Simulation summary

1. gaseous Zn(OtBu)2, name: bis(tert-butoxo)zinc: binary-encounter-Bethe (BEB) theory on G0W0 levels//ωB97X-D3(BJ) (remark: not checked against measurements) total electron ionization cross section at 10 eV 0.0539 Å², total electron ionization cross section at 12 eV 0.715 Å², total electron ionization cross section at 15 eV 3.18 Å², total electron ionization cross section at 20 eV 9.33 Å², total electron ionization cross section at 30 eV 18.6 Å², total electron ionization cross section at 50 eV 26.7 Å²
2. gaseous BH(OH), name: hydrido(hydroxo)boron: binary-encounter-Bethe (BEB) theory on G0W0 levels//ωB97X-D3(BJ) (remark: not checked against measurements) total electron ionization cross section at 10 eV 0.158 Å², total electron ionization cross section at 12 eV 0.364 Å², total electron ionization cross section at 15 eV 0.662 Å², total electron ionization cross section at 20 eV 1.56 Å², total electron ionization cross section at 30 eV 2.92 Å², total electron ionization cross section at 50 eV 4.05 Å²
3. gaseous Sc(OEt)3, name: triethoxoscandium: binary-encounter-Bethe (BEB) theory on G0W0 levels//ωB97X-D3(BJ) (remark: not checked against measurements) total electron ionization cross section at 10 eV 0.0492 Å², total electron ionization cross section at 12 eV 1.12 Å², total electron ionization cross section at 15 eV 3.67 Å², total electron ionization cross section at 20 eV 9.56 Å², total electron ionization cross section at 30 eV 18.2 Å², total electron ionization cross section at 50 eV 25.5 Å²
4. gaseous BI, name: boron monoiodide: binary-encounter-Bethe (BEB) theory on G0W0 levels//ωB97X-D3(BJ) (remark: not checked against measurements) total electron ionization cross section at 10 eV 0.0715 Å², total electron ionization cross section at 12 eV 0.723 Å², total electron ionization cross section at 15 eV 2.13 Å², total electron ionization cross section at 20 eV 4.10 Å², total electron ionization cross section at 30 eV 6.30 Å², total electron ionization cross section at 50 eV 7.48 Å²
5. gaseous ZnMe2(thf), name: dimethyl(tetrahydrofuran)zinc: binary-encounter-Bethe (BEB) theory on G0W0 levels//ωB97X-D3(BJ) (remark: not checked against measurements) total electron ionization cross section at 10 eV 0.188 Å², total electron ionization cross section at 12 eV 0.774 Å², total electron ionization cross section at 15 eV 2.90 Å², total electron ionization cross section at 20 eV 7.43 Å², total electron ionization cross section at 30 eV 14.4 Å², total electron ionization cross section at 50 eV 20.4 Å²
6. gaseous Ti(OMe)4(SMe2), name: (dimethyl sulfide)tetramethoxotitanium: binary-encounter-Bethe (BEB) theory on G0W0 levels//ωB97X-D3(BJ) (remark: not checked against measurements) total electron ionization cross section at 10 eV 0.242 Å², total electron ionization cross section at 12 eV 1.79 Å², total electron ionization cross section at 15 eV 4.93 Å², total electron ionization cross section at 20 eV 12.5 Å², total electron ionization cross section at 30 eV 23.4 Å², total electron ionization cross section at 50 eV 32.5 Å²
7. gaseous Se(NEtMe)(OH), name: (ethylmethylamido)(hydroxo)selenium: binary-encounter-Bethe (BEB) theory on G0W0 levels//ωB97X-D3(BJ) (remark: not checked against measurements) total electron ionization cross section at 10 eV 0.389 Å², total electron ionization cross section at 12 eV 1.15 Å², total electron ionization cross section at 15 eV 2.87 Å², total electron ionization cross section at 20 eV 6.66 Å², total electron ionization cross section at 30 eV 12.2 Å², total electron ionization cross section at 50 eV 16.7 Å²
8. gaseous WO2(NEt2)2, name: bis(diethylamido)dioxotungsten: binary-encounter-Bethe (BEB) theory on G0W0 levels//ωB97X-D3(BJ) (remark: not checked against measurements) total electron ionization cross section at 10 eV 0.299 Å², total electron ionization cross section at 12 eV 1.10 Å², total electron ionization cross section at 15 eV 4.35 Å², total electron ionization cross section at 20 eV 12.2 Å², total electron ionization cross section at 30 eV 23.7 Å², total electron ionization cross section at 50 eV 33.5 Å²
9. gaseous InMe2(NH2), name: amidodimethylindium: binary-encounter-Bethe (BEB) theory on G0W0 levels//ωB97X-D3(BJ) (remark: not checked against measurements) total electron ionization cross section at 10 eV 0.230 Å², total electron ionization cross section at 12 eV 0.983 Å², total electron ionization cross section at 15 eV 2.46 Å², total electron ionization cross section at 20 eV 5.56 Å², total electron ionization cross section at 30 eV 9.85 Å², total electron ionization cross section at 50 eV 13.4 Å²
10. gaseous CHCl=CHCl, name: (Z)-1,2-dichloroethylene: binary-encounter-Bethe (BEB) theory on G0W0 levels//ωB97X-D3(BJ) (remark: not checked against measurements) total electron ionization cross section at 10 eV 0.0194 Å², total electron ionization cross section at 12 eV 0.330 Å², total electron ionization cross section at 15 eV 1.61 Å², total electron ionization cross section at 20 eV 4.19 Å², total electron ionization cross section at 30 eV 7.89 Å², total electron ionization cross section at 50 eV 10.9 Å²
11. gaseous InMe2(O2CH), name: (formato)dimethylindium: binary-encounter-Bethe (BEB) theory on G0W0 levels//ωB97X-D3(BJ) (remark: not checked against measurements) total electron ionization cross section at 10 eV 0.000996 Å², total electron ionization cross section at 12 eV 0.473 Å², total electron ionization cross section at 15 eV 1.81 Å², total electron ionization cross section at 20 eV 5.09 Å², total electron ionization cross section at 30 eV 10.0 Å², total electron ionization cross section at 50 eV 14.5 Å²
12. gaseous Cr(OH)2, name: dihydroxochromium: binary-encounter-Bethe (BEB) theory on G0W0 levels//ωB97X-D3(BJ) (remark: not checked against measurements) total electron ionization cross section at 10 eV 0.0767 Å², total electron ionization cross section at 12 eV 0.382 Å², total electron ionization cross section at 15 eV 1.39 Å², total electron ionization cross section at 20 eV 3.06 Å², total electron ionization cross section at 30 eV 5.35 Å², total electron ionization cross section at 50 eV 7.49 Å²
13. gaseous Al(NMe2), name: (dimethylamido)aluminium: binary-encounter-Bethe (BEB) theory on G0W0 levels//ωB97X-D3(BJ) (remark: not checked against measurements) total electron ionization cross section at 10 eV 0.752 Å², total electron ionization cross section at 12 eV 1.68 Å², total electron ionization cross section at 15 eV 3.16 Å², total electron ionization cross section at 20 eV 5.92 Å², total electron ionization cross section at 30 eV 9.52 Å², total electron ionization cross section at 50 eV 12.0 Å²
14. gaseous IrCl2Br, name: bromodichloroiridium: binary-encounter-Bethe (BEB) theory on G0W0 levels//ωB97X-D3(BJ) (remark: not checked against measurements) total electron ionization cross section at 10 eV 0.0655 Å², total electron ionization cross section at 12 eV 0.812 Å², total electron ionization cross section at 15 eV 3.18 Å², total electron ionization cross section at 20 eV 7.43 Å², total electron ionization cross section at 30 eV 12.7 Å², total electron ionization cross section at 50 eV 16.6 Å²
15. gaseous WI5, name: tungsten pentaiodide: binary-encounter-Bethe (BEB) theory on Hartree-Fock orbitals with an ωB97M-V threshold (remark: not checked against measurements; its ionization threshold is unsure) total electron ionization cross section at 10 eV 0.671 Å²
16. gaseous Ru(allyl)I(CO)2, name: (allyl)dicarbonyliodoruthenium: binary-encounter-Bethe (BEB) theory on G0W0 levels//ωB97X-D3(BJ) (remark: not checked against measurements) total electron ionization cross section at 10 eV 1.03 Å², total electron ionization cross section at 12 eV 2.91 Å², total electron ionization cross section at 15 eV 5.88 Å², total electron ionization cross section at 20 eV 11.0 Å², total electron ionization cross section at 30 eV 18.6 Å², total electron ionization cross section at 50 eV 24.3 Å²